{"compound": "quartz (silica)", "space_group": "P3121", "system": "+2.4% biaxial strain in the (0001) plane, other dimensions held", "method": "Tersoff (force field)", "energy relative to the unstrained structure [meV atom⁻¹]": 7.916, "average in-plane normal stress (+ tensile, − compressive) [GPa]": 3.816}
{"compound": "Ti5Ge3", "space_group": "P63/mcm", "system": "-2% biaxial strain in the (11-20) plane", "method": "DFT-PBEsol", "energy relative to the unstrained structure [meV atom⁻¹]": 12.57, "average in-plane normal stress (+ tensile, − compressive) [GPa]": -5.922}
{"compound": "Ag6TeSe5", "space_group": "P3m1", "system": "-0.75% uniaxial strain along [0001]", "method": "PET-OMat-S (machine-learned potential)", "energy relative to the unstrained structure [meV atom⁻¹]": 0.328, "uniaxial stress σ (positive in tension) [GPa]": -0.509}
{"compound": "Ni6BSi2", "space_group": "P-62m", "system": "+0.8% biaxial strain in the (10-10) plane", "method": "PET-OMAD-S (machine-learned potential)", "energy relative to the unstrained structure [meV atom⁻¹]": 1.131, "average in-plane normal stress (+ tensile, − compressive) [GPa]": 2.260}
{"compound": "ZrMoCN", "space_group": "P3m1", "system": "+1.5% shear strain between [0001] and [11-20]", "method": "MACE-MPA-0 (machine-learned potential)", "energy relative to the unstrained structure [meV atom⁻¹]": 0.676, "τ [GPa]": 1.242}
{"compound": "ordered W0.25Mo0.75S2", "space_group": "Pmm2", "system": "-1% biaxial strain in the (010) plane", "method": "PET-OMAD-S+D3(BJ) (machine-learned potential)", "energy relative to the unstrained structure [meV atom⁻¹]": 3.184, "average in-plane normal stress (+ tensile, − compressive) [GPa]": -3.194}
{"compound": "Sr2TiNbO6", "space_group": "P4/mmm", "system": "-1% biaxial strain in the (001) plane", "method": "PET-OMat-S (machine-learned potential)", "energy relative to the unstrained structure [meV atom⁻¹]": 2.966, "average in-plane normal stress (+ tensile, − compressive) [GPa]": -3.749}
{"compound": "ordered Ge0.5Sn2.5N4", "space_group": "Pm", "system": "+1.5% shear strain between [001] and [010]", "method": "DFT-PBE", "remark": "doubtful: the cell may not be fully relaxed", "energy relative to the unstrained structure [meV atom⁻¹]": 0.370, "τ [GPa]": 0.465}